Computed values

## FeKF$_5$ [P4/mmm]
r2SCAN+U results
largest atomic moment: 3.26 μB
magnetisation: 0.00 T
lead of parallel spins over the best other order: -101 meV per magnetic atom

## Pb3MnS4 [P4/nmm]
r2SCAN results
largest atomic moment: 4.03 μB
magnetisation: 0.00 T
lead of parallel spins over the best other order: -411 meV per magnetic atom

## V3PdC [Pm-3m]
r2SCAN results
largest atomic moment: 0.78 μB
magnetisation: 0.00 T
size of the spin polarisation at Fermi level: 0.0 %
lead of parallel spins over the best other order: -7 meV per magnetic atom

## NaMn2FeO4 [I-4]
r2SCAN+U results
largest atomic moment: 4.01 μB
magnetisation: 0.55 T
lead of parallel spins over the best other order: -217 meV per magnetic atom